Simulation summary

Pb-doped SrTiO<sub>3</sub> perovskite (6 Pb replacing Sr per 8 f.u.), a single unstressed quasi-random cell by DFT (PBEsol) (remark: not checked against measurements) -> energy of formation from the perovskites, 0.25 SrTiO<sub>3</sub> + 0.75 PbTiO<sub>3</sub> 15.6 meV per formula unit